Calculated properties

[r2SCAN on r2SCAN+rVV10 geometries] (2×2)-O/Ru(0001) (0.25 ML, hcp hollow), surface Ru atom (bonded to H and 9 Ru, and to Si of the adsorbate; 1.1 Å below the adsorbate-free surface's top heavy atom; one of 4 alike) beside reacted Si2H6 (split into 2 × SiH2 (on O and Ru) and 2 × H (on Ru)), coverage 0.99 × 10¹⁴ cm⁻² (remark: other products may be lower): atoms-in-molecules (AIM) charge on Ru in the ground state = -0.10 e, net Bader charge of the core-ionized ruthenium atom, core-hole charge included = -0.39 e, spread of the Ru 3d5/2 initial-state shifts across like atoms (highest minus lowest) = 0.13 eV